According to r2SCAN+rVV10, a loss peak (mostly the O-H stretch of OH bonded to Hf; the lower in wavenumber of 2 such) in the infrared difference spectrum (after less before, reacting groups only, field normal to the surface, 20 cm-1 line width) of the step O-HfCl(OH)2* + H2O → O-Hf(OH)3* + HCl (earlier: HfCl4 binds at O-H and loses Cl as HCl, then H2O replaces the grafted group's Cl with OH, releasing HCl (twice)) on hydroxylated α-cristobalite SiO₂(101) (single silanols, 4.9 OH/nm²) (1.6 nm² per periodic cell) (remark: such values missed their lab check in r2SCAN+rVV10; the product may have lower forms) has a harmonic vibrational frequency of 3798 cm^-1.

According to PBEsol at r2SCAN's lattice, a substitutional Pt impurity complexed with interstitial Li (Pt_Si–Liᵢ) in diamond cubic elemental silicon (charge -1, Cs symmetry, local vibrational mode: the only one, mainly a stretch of Si-Li) (remark: the ground state's spin is unsure) has a harmonic vibrational frequency (64-site supercell, single k-point) of 523 cm^-1.